| Compound | Case | Method | Remark | Result |
|---|---|---|---|---|
| hydrogen interstitial in melt-quenched amorphous InGaZnO4 (270 K/ps) | 0 charge state, H–Zn bond lengths 1.68 Å and 1.70 Å, shortest H···O distance 2.40 Å | r2SCAN meta-GGA | a learned potential made the glass | net charge on H by Bader partitioning -0.25 e |
| a-HfO2 (6.7 OH/nm²) | reaction O-H* + Ru(tmm)(CO)3 → O-Ru(CO)3(tmm·H)* (Ru(tmm)(CO)3 = tricarbonyl(trimethylenemethane)ruthenium) at a full inhibitor layer of 3-hexyne (bound by hexyne + H* → C6H11*; 2.5 per nm²), supercell area of 1.19 nm² | r²SCAN+rVV10 | one patch of a glass that a learned potential made | reacting H–C bond distance at the saddle point 1.47 Å; reacting Ru–O bond distance at the saddle point 2.32 Å; reacting O–H bond distance at the saddle point 1.16 Å; reacting Ru–C bond distance at the saddle point 3.22 Å |